Computed values

wurtsalt ZnZrN2 (P3m1), at 10 GPa by DFT-HSE06 -> calculated smallest direct gap 3.875 eV
CdGa2O4 (Imma) by GFN1-xTB (tight binding) -> bulk modulus 90 GPa